Calculated properties

hybrid DFT (HSE06) run on HfZrS2Te2, freestanding sheet finished: ionization potential (IP) = 5.16 eV
hybrid DFT (HSE06) run on Ba2HgAsBi (Cmc21), (100) slab, film thickness 4.8 Å finished: ionization potential (IP) = 2.74 eV